First-principles data

We ran HSE06 on Au2KSbSe4 (space group I-42m, #121) (in the unit cell of KAg2SbSe4) (remark: without LO-TO splitting) and found that its highest phonon wavenumber at q = 0 (without LO–TO splitting) is 240 cm^-1. When Mg6GeO8 (space group Fm-3m) (at 3 GPa) is calculated with r2SCAN, the minimum optical phonon frequency ω_min at the Γ point (imaginary modes negative) is 219.3 cm^-1, the mean κ_lat (T = 300 K) is 18.66 W/(m·K) and the average lattice thermal conductivity of the isotopically pure crystal at 300 K is 19.32 W/(m·K). We ran r2SCAN on YInAl2N4 (space group I-4) (+1.5% biaxial strain in the (001) plane) and found that its perpendicular strain ε⊥ along the (001) normal is -2.647 %. When MgZnIn (space group F-43m) is calculated with HSE06, the average DOS within approximately ±0.4 eV of the Fermi level is 0.319 states/eV per atom. When Li3O4U (space group I4/mmm, #139) (uniaxially strained by +2% along [100]) is calculated with PET-OMat-S (machine-learned potential), the atomic volume is 10.8 A^3/atom. We ran PBEsol on InO3Sb (space group R3m, #160) (external pressure of 3 GPa) (remark: without LO-TO splitting) and found that its highest phonon wavenumber at q = 0 (without LO–TO splitting) is 686 cm^-1. We ran MS-PBEl on Cu2GaLaTi (space group I-4m2, #119) (in the unit cell of LaTiIr2Ga) and found that its theoretical bandgap energy is 0.00 eV. When CaSn5Te6 (space group C2/m, #12) is calculated with PBEsol, the polycrystalline transverse sound velocity is 2.095 km s⁻¹ and the Debye temperature ΘD from the average sound velocity is 219.7 K. When Ge7Si3Sn2 (space group P3m1, #156) (shear strain of +4.5% between the [1-100] and [11-20] directions) is calculated with r2SCAN, the strain energy is 7.288 meV atom⁻¹ and the stress in shear is 2.220 GPa. When Ga3Sc4Si5 (space group Cm, #8) is calculated with r2SCAN, the atomic volume is 17.3 A^3/atom. When I4KNaTl2 (space group P2/m, #10) (uniaxially strained by +3% along [100]) is calculated with r2SCAN, the theoretical bandgap energy is 3.22 eV. When CaCs2I6Sr (space group Fm-3m, #225) is calculated with BEEF-vdW, the electron effective mass is 0.34 m_e.